First-principles data

CeAu4Si2 (Cmmm), -3% biaxial strain in the (100) plane by DFT (PBE) -> longest distance from Si to its first shell of neighbours 2.547 Å, strain normal to the (100) plane 3.232 %
Si2GeO6 (C222) by DFT (LDA) -> longest distance from Si to its first shell of neighbours 1.612 Å
HfTi3Si8 (C222), -1% biaxial strain in the (001) plane by DFT (LDA) -> longest distance from Si to its first shell of neighbours 3.228 Å, strain normal to the (001) plane 0.438 %
Hf4Sn2SiGeO16 (Pmmm, no. 47), -1% uniaxial strain along [010] by DFT (PBE) -> longest distance from Si to its first shell of neighbours 1.910 Å, mean transverse strain 0.186 %
sinoite (disilicon dinitride oxide), +1.2% biaxial strain in the (010) plane by DFT (PBEsol) -> longest distance from Si to its first shell of neighbours 1.739 Å, strain normal to the (010) plane -0.590 %
Rb4Si2GeCS2 (Cm, no. 8), +2.4% uniaxial strain along [100] by DFT (PBE) -> longest distance from Si to its first shell of neighbours 1.816 Å, mean transverse strain -0.428 %
CSi2 (C2/m), -2.4% biaxial strain in the (100) plane by DFT (PBE) -> longest distance from Si to its first shell of neighbours 1.933 Å, strain normal to the (100) plane 1.714 %
ZrTiSi4 (Amm2, no. 38), +1.2% biaxial strain in the (001) plane by DFT (PBEsol) -> longest distance from Si to its first shell of neighbours 3.072 Å, strain normal to the (001) plane -0.879 %
Ti3IrSi4 (Pm, no. 6), -1% uniaxial strain along [001] by DFT (PBEsol) -> longest distance from Si to its first shell of neighbours 2.712 Å, mean transverse strain 0.331 %
HfTi3Si2Ge2 (Pm, no. 6), at 6 GPa by DFT (PBEsol) -> longest distance from Si to its first shell of neighbours 2.877 Å, change in volume -3.704 %
WMoSi4 (P2, no. 3), +4.5% uniaxial strain along [100] by DFT (PBEsol) -> longest distance from Si to its first shell of neighbours 2.758 Å, mean transverse strain -0.783 %
FeB-type TiSi (Pnma), +1% uniaxial strain along [010] by DFT (LDA) -> longest distance from Si to its first shell of neighbours 2.715 Å, mean transverse strain -0.289 %
Pt3CoSi4 (P21/m), +3% biaxial strain in the (010) plane by DFT (PBEsol) -> longest distance from Si to its first shell of neighbours 3.147 Å, strain normal to the (010) plane -3.610 %
Ge3Si7 (Imm2, no. 44), at 4 GPa by DFT (PBEsol) -> longest distance from Si to its first shell of neighbours 2.361 Å, change in volume -4.135 %
Ru5Si3 (Pbam, no. 55), +0.8% biaxial strain in the (001) plane by DFT (PBEsol) -> longest distance from Si to its first shell of neighbours 3.103 Å, strain normal to the (001) plane -0.709 %
Si11C (Pm, no. 6), +1% biaxial strain in the (001) plane by DFT (r2SCAN) -> longest distance from Si to its first shell of neighbours 2.471 Å, strain normal to the (001) plane -0.362 %
Ta2VSi6 (C222) by DFT (PBE) -> longest distance from Si to its first shell of neighbours 2.857 Å
thortveitite-type indium disilicate, at 12 GPa by DFT (PBEsol) -> longest distance from Si to its first shell of neighbours 1.626 Å, change in volume -6.619 %
GeSi2N4 (P21/m, no. 11), +1.6% uniaxial strain along [001] by DFT (PBE) -> longest distance from Si to its first shell of neighbours 1.766 Å, mean transverse strain -0.445 %
TiNiGeSi (Pm, no. 6), +1% uniaxial strain along [100] by DFT (PBEsol) -> longest distance from Si to its first shell of neighbours 2.881 Å, mean transverse strain -0.378 %
Ti4Si3Ge (P2/m, no. 10), +2% biaxial strain in the (100) plane by DFT (r2SCAN) -> longest distance from Si to its first shell of neighbours 2.990 Å, strain normal to the (100) plane -2.323 %
MnP-type iridium monosilicide (Pnma, no. 62), at 5 GPa by DFT (r2SCAN) -> longest distance from Si to its first shell of neighbours 2.680 Å, change in volume -2.127 %
VMo3Ge4Si4 (Imm2, no. 44) by DFT (PBE) -> longest distance from Si to its first shell of neighbours 2.781 Å
Si4GeSn3 (Cm, no. 8), -1% uniaxial strain along [100] by DFT (r2SCAN) -> longest distance from Si to its first shell of neighbours 2.598 Å, mean transverse strain 0.220 %
Co2PtSi6 (Immm, no. 71), -1.5% biaxial strain in the (100) plane by DFT (PBEsol) -> longest distance from Si to its first shell of neighbours 2.958 Å, strain normal to the (100) plane 1.437 %
Si8CGe7 (Amm2, no. 38), -1% uniaxial strain along [100] by DFT (r2SCAN) -> longest distance from Si to its first shell of neighbours 2.416 Å, mean transverse strain 0.181 %
Pt2GeSi (Pmc21, no. 26), -1% biaxial strain in the (001) plane by DFT (PBEsol) -> longest distance from Si to its first shell of neighbours 2.942 Å, strain normal to the (001) plane 1.113 %
PtPd2NiSi4 (Pm, no. 6), +0.75% uniaxial strain along [010] by DFT (PBE) -> longest distance from Si to its first shell of neighbours 2.908 Å, mean transverse strain -0.306 %
Mo2RuCoSi2 (Pmmm, no. 47), +2.4% biaxial strain in the (001) plane by DFT (PBE) -> longest distance from Si to its first shell of neighbours 2.948 Å, strain normal to the (001) plane -2.333 %
SnSiSe4 (C2, no. 5), +1% biaxial strain in the (001) plane by DFT (PBEsol) -> longest distance from Si to its first shell of neighbours 2.301 Å, strain normal to the (001) plane -0.617 %
LuYNi4Si4 (C2/m, no. 12), +0.75% biaxial strain in the (001) plane by DFT (PBEsol) -> longest distance from Si to its first shell of neighbours 2.392 Å, strain normal to the (001) plane -0.549 %
PtNiGeSi (P21/m, no. 11), -0.75% biaxial strain in the (100) plane by DFT (PBE) -> longest distance from Si to its first shell of neighbours 2.479 Å, strain normal to the (100) plane 0.847 %